{"compound": "CeNi2B2C", "space_group": "I4/mmm", "method": "r2SCAN meta-GGA", "Re εr at 633 nm wavelength": 3.8, "ε2 at 633 nm": 22}
{"compound": "Co4 Pd1 Zr1", "space_group": "F-43m, cubic", "method": "r2SCAN meta-GGA", "Re εr at 633 nm wavelength": -5.3, "ε2 at 633 nm": 22}
{"compound": "Os2Al3", "space_group": "I4/mmm", "method": "r2SCAN meta-GGA", "Re εr at 633 nm wavelength": 10, "ε2 at 633 nm": 10}
{"compound": "V3S", "space_group": "P42/nbc", "method": "r2SCAN meta-GGA", "Re εr at 633 nm wavelength": 1.5, "ε2 at 633 nm": 30}
{"compound": "Au4 Ca2 Pt3", "space_group": "Fmmm, orthorhombic", "method": "r2SCAN meta-GGA", "Re εr at 633 nm wavelength": -5.8, "ε2 at 633 nm": 20}
{"compound": "Bi2 Cu1 Pd5", "space_group": "Pmma, orthorhombic", "method": "r2SCAN meta-GGA", "Re εr at 633 nm wavelength": -4.2, "ε2 at 633 nm": 20}
{"compound": "Sc2WC3", "space_group": "Pbam", "method": "r2SCAN meta-GGA", "Re εr at 633 nm wavelength": 1.9, "ε2 at 633 nm": 15}
{"compound": "Cr4 Sc1 Ta1", "space_group": "F-43m, cubic", "method": "r2SCAN meta-GGA", "Re εr at 633 nm wavelength": -11, "ε2 at 633 nm": 43}
{"compound": "Ga2 Ru1 Sr2", "space_group": "C2/m, monoclinic", "method": "r2SCAN meta-GGA", "Re εr at 633 nm wavelength": -1.9, "ε2 at 633 nm": 15}
{"compound": "Au4 Sn3", "space_group": "I-43d, cubic", "method": "r2SCAN meta-GGA", "Re εr at 633 nm wavelength": -30, "ε2 at 633 nm": 25}
{"compound": "Ba1 P2 Pd4", "space_group": "P4_2/mnm, tetragonal", "method": "r2SCAN meta-GGA", "Re εr at 633 nm wavelength": -0.93, "ε2 at 633 nm": 11}
{"compound": "Ti4Ir5In", "space_group": "P4/mmm", "method": "r2SCAN meta-GGA", "Re εr at 633 nm wavelength": 13, "ε2 at 633 nm": 18}
{"compound": "Al1 Ca2 Cu2", "space_group": "C2/c, monoclinic", "method": "r2SCAN meta-GGA", "Re εr at 633 nm wavelength": -12, "ε2 at 633 nm": 12}
{"compound": "Ag2 Mg6 Pt1", "space_group": "P-3m1, trigonal", "method": "r2SCAN meta-GGA", "Re εr at 633 nm wavelength": -24, "ε2 at 633 nm": 18}
{"compound": "Li1 Os1 Y2", "space_group": "Fm-3m, cubic", "method": "r2SCAN meta-GGA", "Re εr at 633 nm wavelength": 1.8, "ε2 at 633 nm": 18}
{"compound": "Y3 Zr4", "space_group": "P6_3/m, hexagonal", "method": "r2SCAN meta-GGA", "Re εr at 633 nm wavelength": -0.64, "ε2 at 633 nm": 24}
{"compound": "Ga4 Pd2 Rh1 Sr1", "space_group": "R-3m, rhombohedral", "method": "r2SCAN meta-GGA", "Re εr at 633 nm wavelength": -1.2, "ε2 at 633 nm": 11}
{"compound": "La2 Se5", "space_group": "Cmcm, orthorhombic", "method": "r2SCAN+rVV10", "Re εr at 633 nm wavelength": -2.2, "ε2 at 633 nm": 1.7}
{"compound": "Al3 Ga2 Mg1", "space_group": "C2/m, monoclinic", "method": "r2SCAN meta-GGA", "Re εr at 633 nm wavelength": -50, "ε2 at 633 nm": 28}
{"compound": "Ca2Au4SnGe3", "space_group": "P-4m2", "method": "r2SCAN meta-GGA", "Re εr at 633 nm wavelength": -2.2, "ε2 at 633 nm": 9.6}
{"compound": "Ga3 Ir1 Sn2 Y3", "space_group": "P-62m, hexagonal", "method": "r2SCAN meta-GGA", "Re εr at 633 nm wavelength": 8.9, "ε2 at 633 nm": 23}
{"compound": "LaPd6Si6", "space_group": "Ibam", "method": "r2SCAN meta-GGA", "Re εr at 633 nm wavelength": 4.6, "ε2 at 633 nm": 19}
{"compound": "Al1 N1 Sc2 Y1", "space_group": "P4/mmm, tetragonal", "method": "r2SCAN meta-GGA", "Re εr at 633 nm wavelength": 10, "ε2 at 633 nm": 26}
{"compound": "Ba2 Mg1 Zn5", "space_group": "P1, triclinic", "method": "r2SCAN meta-GGA", "Re εr at 633 nm wavelength": -7.1, "ε2 at 633 nm": 17}
{"compound": "Ca2Mg2Zn15", "space_group": "R-3m", "method": "r2SCAN meta-GGA", "Re εr at 633 nm wavelength": -15, "ε2 at 633 nm": 31}
{"compound": "Au8 Ca1 Zn2", "space_group": "C2/m, monoclinic", "method": "r2SCAN meta-GGA", "Re εr at 633 nm wavelength": -16, "ε2 at 633 nm": 19}
{"compound": "Nb1 Pd2 Ta1", "space_group": "Pmmm, orthorhombic", "method": "r2SCAN meta-GGA", "Re εr at 633 nm wavelength": -16, "ε2 at 633 nm": 24}
{"compound": "SrCu2AgSb2", "space_group": "P-3m1", "method": "r2SCAN meta-GGA", "Re εr at 633 nm wavelength": 9.0, "ε2 at 633 nm": 8.2}
{"compound": "ScMg3Pd2", "space_group": "Pmc21", "method": "r2SCAN meta-GGA", "Re εr at 633 nm wavelength": -12, "ε2 at 633 nm": 15}
{"compound": "Co3 Pd1 Sc2", "space_group": "P6_3/mmc, hexagonal", "method": "r2SCAN meta-GGA", "Re εr at 633 nm wavelength": -3.6, "ε2 at 633 nm": 26}
{"compound": "Au4 Ba1 In4", "space_group": "P4_2/nmc, tetragonal", "method": "r2SCAN meta-GGA", "Re εr at 633 nm wavelength": -9.7, "ε2 at 633 nm": 19}
{"compound": "HfPt2Ga2", "space_group": "Pmmn", "method": "r2SCAN meta-GGA", "Re εr at 633 nm wavelength": 4.1, "ε2 at 633 nm": 19}